First-principles data

When Ag2MnPbTe4 (I-42m) is calculated with DFT-LDA, the density of states within about 0.2 eV of the Fermi level is 0.472 states/eV per atom, the spin polarisation near the Fermi level is 27.10 % and the largest spin moment on one atom is 3.698 μB.
When InAlAg2MgSr (C2/m) is calculated with DFT (PBEsol), the calculated band gap is 0.00 eV.
When CS2 (R-3c) (pressurized to 8 GPa) is calculated with DFT-LDA, the volume is 16.3 Å³ per atom.
We ran optPBE-vdW on AlZn2AuTe4 (I-42m) and found that its bulk modulus is 44 GPa.
When IrPd (P-6m2) is calculated with PET-OMAD-S (machine-learned potential), the shear modulus (Hill average) is 94.00 GPa, the Young's modulus (Hill average) is 254.0 GPa, the elastic constant C11 is 457.4 GPa, the elastic constant C12 is 220.4 GPa, the elastic constant C13 is 188.6 GPa and the elastic constant C33 is 452.2 GPa.
When CsCl3 (R-3m) is calculated with DFT (PBEsol) (remark: without LO-TO splitting), the top optical phonon is 273 cm⁻¹.
We ran DFT (PBEsol) on BiSc2NaO6 (R3) (pressurized to 8 GPa) and found that its lowest optical phonon at the zone centre (negative if imaginary) is 156.6 cm⁻¹, its mean electronic relative permittivity is 4.976, its long-wavelength refractive index (mean over directions) is 2.231 and its birefringence (extraordinary less ordinary index) is -0.094.
We ran HSE06 hybrid DFT on Pt5LaP (P4/mmm) and found that its calculated band gap is 0.00 eV.